DFT results

Re(0001) on Nb2C(01−12) (anti-CdI2 type) / r2SCAN+rVV10 / work of interfacial separation per unit area: 4.06 J/m^2 / adhesion energy Wad (capped at twice the metal's surface energy): 4.06 J/m^2 / Young–Dupré contact angle: 74.5 deg / interface spacing: 2.01 Å
MgAl2C2(10-11) (P-3m1) covered by ZrGeTe4(010) (Cmc21) / r2SCAN+rVV10 / interface separation energy: 0.283 J/m^2 / shortest nearest-neighbour distance across the interface: 2.91 Å / dipole potential step across the interface: 0.613 eV
Pm-3m RuAl(110) on Pnma CaTiO3(100) / r2SCAN+rVV10 (remark: this method failed a lab check: work of separation) / interface separation energy: 1.76 J/m^2
HfO2(110) (Fm-3m) covered by Ba3MgNb2O9(11-20) (P-3m1) / r2SCAN+rVV10 / interface separation energy: 1.64 J/m^2 / shortest nearest-neighbour distance across the interface: 1.99 Å / dipole potential step across the interface: 0.447 eV
CoSi2(111) (Fm-3m) covered by Dy(0001) (P63/mmc) / r2SCAN+rVV10 / interface separation energy: 4.03 J/m^2 / shortest nearest-neighbour distance across the interface: 2.62 Å / contact potential difference Φ(film) − Φ(substrate): -1.87 eV
TiC(100) (Fm-3m) covered by Ti5Si4(101) (P41212), lattice match 2 / r2SCAN+rVV10 / interface separation energy: 2.95 J/m^2 / shortest nearest-neighbour distance across the interface: 1.85 Å / contact potential difference Φ(film) − Φ(substrate): -0.128 eV
Mo(110) (Im-3m) covered by Mo2GaC(0001) (P63/mmc), lattice match 2 / r2SCAN+rVV10 / interface separation energy: 5.57 J/m^2 / shortest nearest-neighbour distance across the interface: 2.55 Å / contact potential difference Φ(film) − Φ(substrate): 0.0335 eV
Fm-3m Ag(111) on P63/mmc BaNiO3(10-10) / r2SCAN+rVV10 (remark: this method failed a lab check: work of separation) / interface separation energy: 0.556 J/m^2
SrGa2Te4(110) (Cccm) covered by C(0001) (P63/mmc), lattice match 2 / r2SCAN+rVV10 (remark: this method failed a lab check: work of separation) / interface separation energy: 0.137 J/m^2
R-3m NaHoS2(0001) on Fm-3m NaH(100) / r2SCAN+rVV10 / interface separation energy: 0.390 J/m^2 / shortest nearest-neighbour distance across the interface: 2.15 Å / dipole potential step across the interface: -1.72 eV
NbN(10-10) (P-6m2) covered by Mg(0001) (P63/mmc), lattice match 4 / r2SCAN+rVV10 / interface separation energy: 1.83 J/m^2 / shortest nearest-neighbour distance across the interface: 2.06 Å / contact potential difference Φ(film) − Φ(substrate): -1.68 eV
P63/mmc YSF(10-10) on Pm-3m BaSnO3(100) / r2SCAN+rVV10 / interface separation energy: 0.725 J/m^2 / shortest nearest-neighbour distance across the interface: 2.19 Å / dipole potential step across the interface: -0.190 eV
Cu2ZnSnSe4(100) (I-4) covered by LaCuO3(01-12) (R-3c) / r2SCAN+rVV10 (remark: this method failed a lab check: work of separation) / interface separation energy: 1.90 J/m^2
P63/mmc Li3P(0001) on P63mc InN(0001)A / r2SCAN+rVV10 / interface separation energy: 1.90 J/m^2 / shortest nearest-neighbour distance across the interface: 2.02 Å
P6/mmm NbAu2(11-20) on I41/a SrWO4(001) / r2SCAN+rVV10 (remark: this method failed a lab check: work of separation) / interface separation energy: 1.13 J/m^2
BN(0001) (P63/mmc) covered by AgI(110) (F-43m) / r2SCAN+rVV10 / interface separation energy: 0.184 J/m^2 / shortest nearest-neighbour distance across the interface: 3.52 Å / dipole potential step across the interface: 0.0861 eV